Computed values

DFT-r2SCAN run on In4Ga3N7 [Cm] finished: theoretical largest energy gap near the Fermi level = 0.284 eV, theoretical E_LUMO − E_HOMO = 0.284 eV
DFT-r2SCAN run on KAuCl4 [P21/c], neutral K interstitial, 24-atom cell finished: maximum atomic displacement in the host lattice = 1.124 angstrom
DFT-HSE06 run on Ti2Pt3Ni3 [Pmmm], Hf substitutional on Ti (Hf_Ti), sublattice concentration 1/8 finished: density of electronic states g(E) within roughly 0.4 eV on either side of the Fermi level = 0.276 states/eV per atom
DFT-HSE06 run on Ga3N2P [Imm2], (100) face, slab thickness = 10.2 Å finished: average nearest-neighbor distance = 1.984 angstrom, slab thickness d between the centres of the outermost atoms = 9.576 angstrom, min. internuclear distance = 1.856 angstrom
DFT-HSE06 run on LiBaSb [P63/mmc], Na substituting for Li, 1 in 8 finished: theoretical largest energy gap near the Fermi level = 1.208 eV, theoretical E_LUMO − E_HOMO = 1.208 eV
DFT-HSE06 run on CoPd5 [Cmmm], (100) face, slab thickness = 5.7 Å finished: theoretical band gap = 0.0 eV
DFT-PBEsol run on Pd2Au2Cu [C2/m], (110) face, slab thickness = 14.1 Å finished: work function = 5.0 eV
DFT-HSE06 run on HfCrFeAl [F-43m], Os substitutional on Fe (Os_Fe), sublattice concentration 1/8 (remark: doubtful: it includes the strain energy of another functional's geometry) finished: substitutional energy = -1.8 eV
DFT-PBEsol run on AgCu2Sn4 [R-3m], (10-11) face, slab thickness = 11.2 Å (remark: doubtful) finished: density of electronic states g(E) within roughly 0.2 eV on either side of the Fermi level = 0.434 states/eV per atom
DFT-r2SCAN run on In2Ti2O7 [C2/m], H substitutional on O (H_O) (2-fold site), sublattice concentration 1/21 finished: substitutional energy = 5.4 eV
vdW-DF-cx run on delta′-SrSiO3, H substitutional on O (H_O) (site 3 of 6), sublattice concentration 1/24 finished: net spin magnetization integrated over the cell = 1 μB, maximum local spin moment = 0.449 μB
DFT (LDA) run on wurtzite GaAs finished: theoretical largest energy gap near the Fermi level = 0.295 eV, theoretical E_LUMO − E_HOMO = 0.295 eV; vs observed: GaAs (zincblende, F-43m): band gap = 1.43 eV
BEEF-vdW run on Sc4PS2 [Cmcm] finished: density of electronic states g(E) within roughly 0.4 eV on either side of the Fermi level = 0.625 states/eV per atom
r²SCAN+D3(BJ) run on MgZnSn3O8 [Cm], neutral Sn-site vacancy (V_Sn) (site 2 of 2), 26-atom host supercell finished: net spin magnetization integrated over the cell = 4 μB, maximum local spin moment = 0.824 μB
DFT-r2SCAN run on Mn2GaGe [I4mm], (100) face, slab thickness = 5.4 Å (remark: doubtful) finished: work function = 4.2 eV
r²SCAN+D3(BJ)-ATM run on Ta2Se [P4/nmm] finished: density of electronic states g(E) within roughly 0.4 eV on either side of the Fermi level = 0.557 states/eV per atom